DFT results

Within SevenNet-0 (machine-learned potential), ZnZrPbO5 (P-1) is found to have a lowest zone-center optical phonon frequency (negative if imaginary) of 61.40 cm-1.
MgZnHfTiN4 (P2/m) was studied in r²SCAN (remark: doubtful: two programs disagree under PBEsol), where its hole effective mass (harmonic mean over directions) equals 0.787 mₑ.
Within GGA-PBEsol, cubic Al$_{2}$NiMo (Fm$\bar{3}$m) (biaxially strained by +3% in the (001) plane, cell otherwise fixed) is found to have a density of states within about 0.2 eV of the Fermi energy of 0.931 states/eV per atom, a Fermi velocity averaged over the Fermi surface of 3.536 10⁵ m/s, a Drude plasma energy ħω_p averaged over directions of 5.278 eV, an ab-plane unscreened plasma frequency of 5.329 eV, an intraband plasma frequency ω$_{p}$ (E ∥ c) of 5.175 eV and a product of resistivity and electron mean free path, averaged over directions of 7.310 10⁻¹⁶ Ω m².
tetragonal ordered Hf$_{0.5}$Zr$_{0.5}$Ge (P4/mmm) was studied in PET-OMAD-S (machine-learned potential) (remark: without LO-TO splitting), where its highest-frequency Γ mode without LO–TO splitting equals 252 cm-1.
tetragonal SnBa$_{2}$ (I4/mmm) was studied in PBEsol+D3+SOC, where its density of states within about 0.2 eV of the Fermi energy equals 0.983 states/eV per atom and its Fermi velocity averaged over the Fermi surface equals 3.718 10⁵ m/s.
Within r²SCAN, PtPdSe4 (P21/c) (remark: doubtful: it includes the strain energy of another functional's geometry) is found to have a formation energy of -0.33 eV/atom.
orthorhombic SbNO (I2$_{1}$2$_{1}$2$_{1}$) was studied in r²SCAN, where its average volume per atom equals 19.9 Å^3/atom.
triclinic Au$_{2}$HPS$_{4}$ (P1) (+3% biaxial strain parallel to (001)) was studied in r2SCAN+D3(BJ), where its calculated bandgap energy equals 2.19 eV.
Within GGA-PBEsol, CdZn3Sn2O8 (R-3m) is found to have a calculated lowest direct band-gap energy E$_{dir}$ of 0.255 eV.
HfS3 (P21/m) (+3.6% shear strain between [100] and [010]) was studied in rVV10, where its calculated bandgap energy equals 1.07 eV. When unstrained HfS3 (ZrSe3 type, P21/m) is measured, the optical gap is 2.8 eV (optical absorption).
Bi2Sb2S3Se3 (R3m) was studied in r2SCAN+D3(BJ), where its average volume per atom equals 26.6 Å^3/atom.
Within GGA-PBEsol, trigonal RuKF$_{6}$ (P312) is found to have an elastic constant C$_{44}$ of 10.01 GPa, a max. atomic spin moment m$_{s}$ of 1.727 μB, a polycrystalline Poisson's ratio ν (Hill average) of 0.357, a longitudinal sound speed in the polycrystalline material of 2.427 km s⁻¹, a S-wave velocity of the polycrystalline material of 1.143 km s⁻¹ and a θ$_{D}$ from elastic constants of 143.3 K.
Zr2NbC2N (I4/mmm) was studied in GGA-PBEsol, where its resistivity–mean free path product in the basal plane equals 9.995 10⁻¹⁶ Ω m², its c-axis resistivity–mean free path product equals 8.929 10⁻¹⁶ Ω m², its polycrystalline Poisson's ratio ν (Hill average) equals 0.217, its longitudinal sound speed in the polycrystalline material equals 8.390 km s⁻¹, its S-wave velocity of the polycrystalline material equals 5.043 km s⁻¹ and its θ$_{D}$ from elastic constants equals 727.2 K.
orthorhombic SnSTe (I2$_{1}$2$_{1}$2$_{1}$) (uniaxially strained by -3% along [100], zero transverse strain) was studied in r2SCAN+D3(BJ)+SOC, where its strain energy equals 3.604 meV per atom and its uniaxial tensile stress (negative in compression) equals -1.181 GPa.
hexagonal CaMg$_{3}$ (P6$_{3}$/mmc) (same cell size and shape as Mg$_{3}$Y) was studied in GGA-PBEsol, where its ρ(300 K) equals 11.7 uOhm cm.
GeTiO3 (R-3) was studied in HSE (remark: doubtful: it relaxed to a cell whose proportions differ from the given one's by over 8%), where its calculated bandgap energy equals 2.34 eV.
Within PET-OMAD-S (machine-learned potential), tetragonal ZnPd$_{7}$ (I4/mmm) (remark: without LO-TO splitting) is found to have a highest-frequency Γ mode without LO–TO splitting of 231 cm-1.
CdMn2SnO6 (R3) was studied in HSE, where its lowest zone-center optical phonon frequency (negative if imaginary) equals 122.5 cm-1.
Within GGA-PBEsol, tetragonal Al$_{5}$ScN$_{6}$ (P$\bar{4}$m2) is found to have an average volume per atom of 11.1 Å^3/atom.
bismuthinite (Bi$_{2}$S$_{3}$) (-0.75% biaxial strain parallel to (100)) was studied in rVV10 (remark: without LO-TO splitting), where its highest-frequency Γ mode without LO–TO splitting equals 280 cm-1.
Within HSE, Bi2Sc2STe5 (R3m) is found to have an effective mass of electrons of 0.54 mₑ.
orthorhombic ordered Mo$_{0.25}$W$_{0.75}$ (Immm) was studied in GGA-PBEsol, where its average volume per atom equals 15.6 Å^3/atom.
Within r²SCAN, RuO2 (P42/mnm) is found to have a lowest zone-center optical phonon frequency (negative if imaginary) of 182.1 cm-1.
Within HISS, kesterite MnCu$_{2}$GeS$_{4}$ is found to have a total magnetic moment per atom of 0.00 μB per atom.